Compound, Symmetry, Functional, Result
Th3Pt3As4, I-43d, r2SCAN with spin-orbit coupling, "r2SCAN spin splitting at the valence band maximum 5 meV; r²SCAN spin-splitting energy ΔE at the CBM 0.000 meV; α_R (CBM, r2SCAN) 0.00 eV Å; ΔE_valley (VBM, r2SCAN) 0.000 meV"
Li3As, "Fm-3m, no. 225", r2SCAN with spin-orbit coupling, "r2SCAN spin splitting at the valence band maximum 0.000 meV; r2SCAN Rashba coefficient α_R at the valence band maximum 0.00 eV Å; r²SCAN spin-splitting energy ΔE at the CBM 0.000 meV; α_R (CBM, r2SCAN) 0.00 eV Å; ΔE_valley (VBM, r2SCAN) 0.000 meV"
Tl2HgCl4, "P4/mmm, no. 123", r2SCAN with spin-orbit coupling, "r2SCAN spin splitting at the valence band maximum 0.000 meV; r2SCAN Rashba coefficient α_R at the valence band maximum 0.00 eV Å; r²SCAN spin-splitting energy ΔE at the CBM 0.000 meV; α_R (CBM, r2SCAN) 0.00 eV Å; ΔE_valley (VBM, r2SCAN) 0.000 meV"
Lu4Hf3O12, P-1, r2SCAN with spin-orbit coupling, "r2SCAN spin splitting at the valence band maximum 0.000 meV; r2SCAN Rashba coefficient α_R at the valence band maximum 0.00 eV Å; r²SCAN spin-splitting energy ΔE at the CBM 0.000 meV; α_R (CBM, r2SCAN) 0.00 eV Å; ΔE_valley (VBM, r2SCAN) 0.000 meV"
WSe3Br6, "R-3, no. 148", r2SCAN with spin-orbit coupling, "r2SCAN spin splitting at the valence band maximum 0.000 meV; r2SCAN Rashba coefficient α_R at the valence band maximum 0.00 eV Å; r²SCAN spin-splitting energy ΔE at the CBM 0.000 meV; α_R (CBM, r2SCAN) 0.00 eV Å; ΔE_valley (VBM, r2SCAN) 0.000 meV"
AgPa(BO3)2, "R-3, no. 148", r2SCAN with spin-orbit coupling, "r2SCAN spin splitting at the valence band maximum 0.000 meV; r2SCAN Rashba coefficient α_R at the valence band maximum 0.00 eV Å; r²SCAN spin-splitting energy ΔE at the CBM 0.000 meV; α_R (CBM, r2SCAN) 0.00 eV Å; ΔE_valley (VBM, r2SCAN) 0.000 meV"
CsSnI3, "Cmcm, no. 63", r2SCAN with spin-orbit coupling, "r2SCAN spin splitting at the valence band maximum 0.000 meV; r2SCAN Rashba coefficient α_R at the valence band maximum 0.00 eV Å; r²SCAN spin-splitting energy ΔE at the CBM 0.000 meV; α_R (CBM, r2SCAN) 0.00 eV Å; ΔE_valley (VBM, r2SCAN) 0.000 meV"
Cs3Ag3Bi2, "R-3m, no. 166", r2SCAN with spin-orbit coupling, "r2SCAN spin splitting at the valence band maximum 0.000 meV; r2SCAN Rashba coefficient α_R at the valence band maximum 0.00 eV Å; r²SCAN spin-splitting energy ΔE at the CBM 0.000 meV; α_R (CBM, r2SCAN) 0.00 eV Å; ΔE_valley (VBM, r2SCAN) 0.000 meV"
BiSiTe3, "R-3, no. 148", r2SCAN with spin-orbit coupling, "r2SCAN spin splitting at the valence band maximum 0.000 meV; r2SCAN Rashba coefficient α_R at the valence band maximum 0.00 eV Å; r²SCAN spin-splitting energy ΔE at the CBM 0.000 meV; α_R (CBM, r2SCAN) 0.00 eV Å; ΔE_valley (VBM, r2SCAN) 0.000 meV"
BiRhSe, "P2_13, no. 198", r2SCAN with spin-orbit coupling, "r2SCAN spin splitting at the valence band maximum 212 meV; r²SCAN spin-splitting energy ΔE at the CBM 7 meV; ΔE_valley (VBM, r2SCAN) 212 meV"
SrLu2Te4, "C2/m, no. 12", r2SCAN with spin-orbit coupling, "r2SCAN spin splitting at the valence band maximum 0.000 meV; r2SCAN Rashba coefficient α_R at the valence band maximum 0.00 eV Å; r²SCAN spin-splitting energy ΔE at the CBM 0.000 meV; α_R (CBM, r2SCAN) 0.00 eV Å; ΔE_valley (VBM, r2SCAN) 0.000 meV"
Cs3Au2Br, "Cmcm, no. 63", r2SCAN with spin-orbit coupling, "r2SCAN spin splitting at the valence band maximum 0.000 meV; r2SCAN Rashba coefficient α_R at the valence band maximum 0.00 eV Å; r²SCAN spin-splitting energy ΔE at the CBM 0.000 meV; α_R (CBM, r2SCAN) 0.00 eV Å; ΔE_valley (VBM, r2SCAN) 0.000 meV"
Tl2Hg3S4, "P1, no. 1", r2SCAN with spin-orbit coupling, "r2SCAN spin splitting at the valence band maximum 50 meV; r²SCAN spin-splitting energy ΔE at the CBM 324 meV; ΔE_valley (VBM, r2SCAN) 50 meV"
HfTiS6, Pm, r2SCAN with spin-orbit coupling, "r2SCAN spin splitting at the valence band maximum 8 meV; r²SCAN spin-splitting energy ΔE at the CBM 0.000 meV; α_R (CBM, r2SCAN) 0.03 eV Å; ΔE_valley (VBM, r2SCAN) 8 meV"
La4Ag6O4Se5, "I4/mmm, no. 139", r2SCAN with spin-orbit coupling, "r2SCAN spin splitting at the valence band maximum 0.000 meV; r2SCAN Rashba coefficient α_R at the valence band maximum 0.00 eV Å; r²SCAN spin-splitting energy ΔE at the CBM 0.000 meV; α_R (CBM, r2SCAN) 0.00 eV Å; ΔE_valley (VBM, r2SCAN) 0.000 meV"
ZrS2, "P-3m1, no. 164", r2SCAN with spin-orbit coupling, "r2SCAN spin splitting at the valence band maximum 0.000 meV; r2SCAN Rashba coefficient α_R at the valence band maximum 0.00 eV Å; r²SCAN spin-splitting energy ΔE at the CBM 0.000 meV; α_R (CBM, r2SCAN) 0.00 eV Å; ΔE_valley (VBM, r2SCAN) 0.000 meV"